Simulation summary

We ran PBEsol on an Au_Ag center (13-fold site) in AgCu2 in C2/m, monoclinic (substituted fraction x = 1/12) and found that its lattice constant a is 3.941 Å, its lattice constant b is 3.933 Å, its lattice constant c is 15.38 Å, its mean distance from the doped site to its 13 nearest neighbours is 2.821 Å and its change in volume per atom is 0.088 %.
We ran PBEsol on a Ga_Sn center (site 1 of 3) in AuSn4Sb3 in Pmn21, orthorhombic (substituted fraction x = 1/16) and found that its substitution energy is -0.1 eV.
When Mg2Hf2SbAs in Cmcm is calculated with HSE06, the density of states within about 0.4 eV of the Fermi level is 0.362 states/eV per atom and the energy of mixing from MgHfSb and MgHfAs in the I4/mmm structure is 19.52 meV/atom.
We ran LDA on SrCaPd2P2 in Pmm2, orthorhombic (remark: doubtful: it includes the strain energy of another functional's geometry) and found that its formation energy is -1.1 eV/atom.
We ran PBEsol on a Pb_In center in rock salt indium arsenide (substituted fraction x = 1/16) (remark: doubtful) and found that its substitution energy is 0.1 eV.
When a Hf_Nb center in L12 NbRu3 (substituted fraction x = 1/8) is calculated with PBEsol, the substitution energy is -0.2 eV.
We ran SCAN+rVV10 on a Nb_Ta center (site 2 of 2) in Ta3Ti2VC6 in P-1, triclinic (substituted fraction x = 1/6) (remark: doubtful: it includes the strain energy of another functional's geometry) and found that its substitution energy is 0.0 eV.
We ran HSE12+SOC on the (100) surface of Pb3CdS4 in Imm2 (6.1 Å film) and found that its calculated smallest direct gap is 1.474 eV.
When a sheet of LaH2Cl in R-3m (1 layer) is calculated with HISS, the electron effective mass is 1.22 m_e.
When a Ga3Al2P4Sb(010) slab in Imm2, orthorhombic (7.9 Å slab) is calculated with r²SCAN, the electron affinity is 4.1 eV.
We ran r2SCAN+rVV10 on a neutral V_Ca center (next to 2 Ba, 6 Ca and 4 Sr) in Ba3Sr3Ca8 in P-1, triclinic (28-atom simulation cell) and found that its density of states within about 0.4 eV of the Fermi level is 1.278 states/eV per atom.
When Zr2Ni2GaSb in I-42d, tetragonal is calculated with MS1, the calculated band gap is 0.6 eV.
In the lab, KBr (Fm-3m) shows an electron affinity of 0.8 eV. When a rock salt potassium bromide(001) slab (16.4 Å slab) is calculated with WC, the electron affinity is 1.6 eV.
We ran r²SCAN on Ga substituting for Au (next to 10 Au and 2 Sn) in Au5Sn in R32 (2.5% Ga) and found that its density of states within about 0.4 eV of the Fermi level is 0.247 states/eV per atom.
When Zr2Au2AlGa in P-4m2 is calculated with HSE06, the density is 9.072 g/cm³, the mean distance to the nearest neighbour is 2.711 Å, the mean distance from Ga to its 4 nearest neighbours is 2.726 Å and the mean distance from Al to its 4 nearest neighbours is 2.703 Å.
We ran HISS+SOC on a sheet of Ta2ReS5Se in Cm, monoclinic (1 monolayer) and found that its calculated band gap is 0.0 eV.
When a MoCoP(100) slab in Pnma, orthorhombic (8.6 Å slab) is calculated with HISS, the work function is 5.1 eV.
When Mo substituting for Ga in wurtzite GaN in P63mc (1 in 18) is calculated with SCAN+rVV10 (remark: doubtful: the moment doesn't fit the electron count, so bands are partly filled on this k-mesh), the net spin moment of the cell is 1.518 μB and the largest spin moment on one atom is 1.250 μB.
We ran PBEsol on a neutral V_Pb center (site 2 of 2) in Pb3CdSn2S6 in P-1, triclinic (36-atom simulation cell) and found that its mean outward shift of the defect site's first shell of neighbours is 0.163 Å and its largest shift of a host atom is 0.606 Å.
We ran r²SCAN on a Ta_Hf center in MnHfF6 in Fm-3m, cubic (substituted fraction x = 1/4) (remark: doubtful: the run may have ended in a false, metastable or unconverged electronic or spin state) and found that its substitution energy is 4.5 eV.
When a sheet of ScGeTe4 in Cmc21, orthorhombic (1 monolayer) is calculated with r2SCAN+rVV10, the formation energy is -0.5 eV/atom.
We ran PBEsol+DMFT on VHg2Ga in P4/mmm, tetragonal and found that its largest lasting moment of a d shell in the paramagnet is 2.595 μB and its largest instantaneous moment of a d shell is 3.084 μB.
When a sheet of 1T-tantalum carbosulfide (3 ML) is calculated with LDA, the density of states within about 0.2 eV of the Fermi level is 0.283 states/eV per atom.
When a neutral Sn_i center in AuSn3Sb in P1, triclinic (30-atom simulation cell) is calculated with HSE06, the density of states within about 0.4 eV of the Fermi level is 0.392 states/eV per atom.